Computed values

rutile O2Sn, H at the O position (H_O), charge +1
functional: PBEsol
remark: rough, as a distortion around the defect is nearly unstable
stretching force constant between H and Sn (the 2 nearest Sn): -0.4 eV/Å²
stretching force constant between H and Sn (the 3rd nearest Sn): -0.8 eV/Å²
stretching force constant between H and O (the nearest O): 2.2 eV/Å²